DFT results

Task: estimate the PET-MAD-S 1.6 (machine-learned potential) result for molybdenum dinitride (P-6m2, hexagonal) (at 5 GPa).
Answer: mean lattice thermal conductivity at 300 K 214.9 W/(m K), lattice thermal conductivity across the c axis at 300 K 209.8 W/(m K), lattice thermal conductivity along the c axis at 300 K 225.2 W/(m K) and mean lattice thermal conductivity at 300 K with a single isotope of each element 298.6 W/(m K)

Task: estimate the GGA-PBEsol result for Cd4Pt2InAl (P-6m2).
Answer: volume 19 Å³/atom

Task: estimate the PET-OMat-S (machine-learned potential) result for LaCoRh (Imma, orthorhombic) (remark: not the ground state; without LO-TO splitting).
Answer: highest zone-center phonon frequency 216 cm-1

Task: estimate the HSE result for LaFeGe3 (I4mm) (-0.75% biaxial strain in the (001) plane) (remark: without LO-TO splitting).
Answer: highest zone-center phonon frequency 316 cm-1

Q: What does r2SCAN+D3(BJ) give for 1T-tantalum disulfide (+1.2% biaxial strain in the (0001) plane)?
A: The density of states within about 0.2 eV of the Fermi level is 0.553 states/eV per atom, the mean Fermi velocity is 5.009 10⁵ m/s, the energy relative to the unstrained cell is 3.726 meV/atom and the mean in-plane stress, positive in tension is 2.402 GPa.

Q: What does r2SCAN+rVV10 give for RuMn (R-3m, rhombohedral) (remark: not the ground state; doubtful)?
A: The density of states within about 0.2 eV of the Fermi level is 1.448 states/eV per atom and the mean Fermi velocity is 3.430 10⁵ m/s.

Task: estimate the r²SCAN result for CdZnO2 (C222, orthorhombic).
Answer: lattice constant a 4.887 Å, lattice constant b 14.05 Å, lattice constant c 4.834 Å, density 6.298 g/cm³ and mean distance to the nearest neighbour 2.030 Å

Q: What does r²SCAN give for CaGeTe2 (R-3m, rhombohedral)?
A: The volume is 30 Å³/atom.

Q: What does r²SCAN give for NbTiZnIn (P4mm, tetragonal)?
A: The density is 7.691 g/cm³, the mean distance to the nearest neighbour is 2.796 Å, the lattice constant a is 2.892 Å, the lattice constant c is 8.285 Å and the mean distance from the Nb site to its 12 nearest neighbours is 2.924 Å.

Task: estimate the r²SCAN result for TiGaSi (Cmcm, orthorhombic) (+1.2% biaxial strain in the (001) plane).
Answer: longest distance from Ga to its first shell of neighbours 3.182 Å and strain normal to the (001) plane -0.788 %

Q: What does MS0 give for Al3B2As5 (R3m)?
A: The volume is 19 Å³/atom.

Q: What does GGA-PBEsol give for Zn4SSeTe2 (P-42m, tetragonal) (remark: doubtful)?
A: The static dielectric constant is 11.